DFT (r2SCAN) run on Ba2 O6 Th1 Zr1 (C2/m) finished: incompressibility = 134 GPa
r2SCAN+rVV10 run on paraelectric Sn2P2S6 finished: incompressibility = 25 GPa
DFT (r2SCAN) run on Na4 O6 Te1 Zn1 (C2) finished: incompressibility = 89 GPa
r2SCAN+rVV10 run on K2 Mg1 Sb2 Sr1 (Pmc2_1) finished: incompressibility = 26 GPa
r2SCAN+rVV10 run on Ag3 La2 Rb1 Te8 (P4mm) finished: incompressibility = 37 GPa
DFT (r2SCAN) run on Al5 Cu1 (P4/mmm) finished: incompressibility = 103 GPa
DFT (r2SCAN) run on C4 Nb1 Zr3 (R-3m) finished: incompressibility = 250 GPa
r2SCAN+U run on Cu5 Fe1 O8 (F-43m) finished: incompressibility = 186 GPa
DFT (r2SCAN) run on Mn1 Se4 Ti1 (P2/m) finished: incompressibility = 24 GPa
r2SCAN+rVV10 run on Zr2ON2 (Ibca) finished: incompressibility = 220 GPa
DFT (r2SCAN) run on SrCoF5 (P21/c) finished: incompressibility = 64 GPa
r2SCAN+rVV10 run on Li4 O4 Ti1 (Cmcm) finished: incompressibility = 89 GPa
r2SCAN+rVV10 run on Ce1 F5 Li1 (I4_1/a) finished: incompressibility = 72 GPa
DFT (r2SCAN) run on Cu2 In1 Sc2 (P4/mbm) finished: incompressibility = 93 GPa
r2SCAN+U run on Ti3O3N2 (Cmcm) finished: incompressibility = 196 GPa
r2SCAN+rVV10 run on As1 Sb2 Te1 (R-3m) finished: incompressibility = 65 GPa
DFT (r2SCAN) run on In3 O6 Pb1 (R-3) finished: incompressibility = 149 GPa
DFT (r2SCAN) run on α-ThSi2-type LaSi2 (I41/amd) finished: incompressibility = 82 GPa
DFT (r2SCAN) run on Be1 Na1 Sb1 (P6_3/mmc) finished: incompressibility = 37 GPa
DFT (r2SCAN) run on Zr2InN (P63/mmc) finished: incompressibility = 143 GPa
DFT (r2SCAN) run on Mn3 O8 Sr2 (C2/m) finished: incompressibility = 137 GPa
DFT (r2SCAN) run on Ba1 Ca5 O6 (C2/m) finished: incompressibility = 104 GPa
r2SCAN+U+rVV10 run on Cu2 O7 Sr4 (P2_1/c) finished: incompressibility = 109 GPa
r2SCAN+U run on Li5Mn6O12 (P1) finished: incompressibility = 103 GPa